Formula; Space group; System; Theory; Remark; Log10 of the solubility in He atoms per host atom (100 °C); Log10 of the solubility in He atoms per host atom (400 °C); Log10 of the solubility in He atoms per host atom (800 °C)
Ta (tantalum metal); Im-3m; He at a vacancy trap site, vacancies in equilibrium, under 1 bar of He, if no compound forms; RPBE on rescaled r2SCAN geometries; not checked against measurements; -70.0; -41.2; -27.8